Computed values

| compound | symmetry | case | functional | remark | ionization potential (IP) [eV] | observed |
|---|---|---|---|---|---|---|
| InP (indium(III) phosphide) | - | (110)-oriented film, t ≈ 8 Å, outermost In atoms replaced with Y | HSE06 | - | 4.71 | - |
| HgTe (mercuric telluride) | F-43m | (110) surface, 11.8-Å-thick slab | PBE | - | 4.92 | HgTe (F-43m): ionisation energy 5.5 eV (photoelectric threshold) |
| ordered In0.5Ga0.5S | R3m | two-dimensional crystal, 4-layer | LDA | doubtful | 6.32 | - |
| galena (lead sulphide) | - | (001) surface, 11.9-Å-thick slab | revTPSS | - | 4.50 | PbS (Fm-3m): ionisation energy 5 eV (photoemission threshold) |